Calculated properties

Within DFT-PBEsol, low-temperature 4H-strontium manganese trioxide (-1.5% equibiaxial strain in (001)) (remark: not the ground state) is found to have a distance from oxygen to the furthest atom in its first coordination sphere of 1.947 Å and a lattice strain Δd/d_0 of the (001) planes of 0.810 %.
ordered Nb0.25Ta0.75Si in No. 47 was studied in DFT-PBE, where its lattice constant a equals 3.564 Å, its lattice parameter b equals 4.708 Å, its unit cell dimension c equals 7.552 Å, its ρ equals 9.801 g/cc and its mean nearest-neighbour distance equals 2.596 Å.